DFT results

When the recoil ejection of Hf from the surface of reconstruction of clean monoclinic HfO2(001) in which S was then put in place of O at 2.8 per nm² (Hf kicked along the outward surface normal, bonded by 4 Hf-O and 2 Hf-S bonds, 1.16 Å beneath the topmost atom, 1.06 nm² supercell, T = 0 K) is calculated with r2SCAN molecular dynamics (remark: not checked against measurements), the estimated final outward KE of escaped HfOS following a recoil of 16.98 eV is 0.46 eV, the estimated final outward KE of escaped HfOS following a recoil of 19.61 eV is 2.62 eV and the estimated final outward KE of escaped HfOS following a recoil of 30.97 eV is 11.93 eV.